An isolated sheet of In2GaSb3Se9 was studied in HSE06@PBE (remark: doubtful), where its VBM depth below vacuum equals 5.6 eV.
An isolated sheet of Mo2SeS3 was studied in DFT (PBE) (remark: doubtful), where its VBM depth below vacuum equals 5.6 eV.
Within PBE0, a sheet of MgCdBr4 is found to have a VBM depth below vacuum of 8.3 eV.
An isolated sheet of GeSe (under an in-plane biaxial strain of -1%) was studied in DFT (r2SCAN) (remark: doubtful), where its VBM depth below vacuum equals 6.0 eV.
A sheet of Sb2S3 (-0.75% biaxial strain in its plane) was studied in DFT (PBEsol), where its VBM depth below vacuum equals 5.3 eV.
Within hybrid DFT (HSE06), an isolated sheet of GeBi2S2Te2 (uniaxially strained in-plane by +0.8%, normal to a shortest lattice vector) (remark: doubtful) is found to have a VBM depth below vacuum of 5.9 eV.
An isolated sheet of PbSnO2 (uniaxially strained in-plane by +0.5%, normal to a shortest lattice vector) was studied in hybrid DFT (HSE06), where its VBM depth below vacuum equals 5.2 eV.
Within DFT (PBE), an isolated sheet of PbBrI (remark: doubtful) is found to have a VBM depth below vacuum of 6.9 eV.
Within DFT-LDA, an isolated sheet of SnGeSe4 is found to have a VBM depth below vacuum of 6.0 eV.
Within hybrid DFT (HSE06), a sheet of MoS2 (+1% uniaxial strain in its plane, at right angles to a shortest lattice vector) is found to have a VBM depth below vacuum of 6.4 eV.
An isolated sheet of ScSbSeTe2 was studied in DFT (PBE) (remark: doubtful), where its VBM depth below vacuum equals 5.8 eV.
Within WC, a sheet of BiSbTe3 (remark: doubtful) is found to have a VBM depth below vacuum of 5.1 eV.
Within DFT (r2SCAN), an isolated sheet of PtS2 (in the unit cell of PtSe2) is found to have a VBM depth below vacuum of 6.5 eV.
An isolated sheet of Sn3Se4S2 was studied in HSE06@PBE, where its VBM depth below vacuum equals 6.8 eV.
Within DFT (r2SCAN), an isolated sheet of WSTe (remark: doubtful) is found to have a VBM depth below vacuum of 4.4 eV.
An isolated sheet of InSbS3 was studied in DFT (PBEsol) (remark: doubtful), where its VBM depth below vacuum equals 6.2 eV.